Simulation summary

the Bethe-Salpeter equation (on r2SCAN's bands) predicts that YTlCs₂Cl₆ (Fm3̄m) has a total oscillator strength of the first bright exciton of 1.37 per nm³, a height of the lowest singlet exciton above the lowest triplet of 548.4 meV, a binding energy of the lowest singlet exciton by the Bethe-Salpeter equation of 0.786 eV and a height of the first bright exciton above the lowest singlet of 0.000 meV. a learned potential, quasi-harmonic to first order, on a structure that the potential relaxed and DFT didn't predicts that NaCuTe (P-6m2) has a mean linear thermal expansion at 300 K by a learned potential of 22.3 10⁻⁶/K, a mean Grüneisen parameter at 300 K by a learned potential of 1.28, a thermal pressure coefficient at 300 K by a learned potential of 2.09 MPa/K, a thermal expansion along a at 300 K by a learned potential of 9.7 10⁻⁶/K, a thermal expansion along b at 300 K by a learned potential of 9.7 10⁻⁶/K and a thermal expansion along c at 300 K by a learned potential of 47.3 10⁻⁶/K. r2SCAN+D4 predicts that Zn₂TeO₃Cl₂ (Pccn) has a density of 4.10 g/cm³ and an energy above competing phases of -20 meV/atom. r2SCAN gives BeIrOsRu (P4mm) a net magnetic moment of 0.00 μB/atom.